Computed values

Formula, Functional, Remark, Result
W(110)–Al₂SiO₅(001) (andalusite structure) interface, r2SCAN+rVV10, -, interface spacing 2.10 angstrom
pyrochlore Bi₂Ir₂O₇(111) on top of trigonal La₂O₂Se(0001), r2SCAN+rVV10 with HSE06 band edges, this method failed a lab check: a barrier's change between two metals on one substrate, n-type barrier height 2.54 eV; p-type barrier height 0.72 eV
hexagonal Tc(101̄0) on an orthorhombic GeS(100) substrate, r2SCAN+rVV10, this method failed a lab check: work of separation, ideal work of separation 2.51 J/m2
a-Al₀.₈Lu₀.₂O₁.₅/4H-SiC, r2SCAN with hybrid band edges, a learned potential made the glass, "valence band offset (VBO, barrier for holes) 2.686 eV"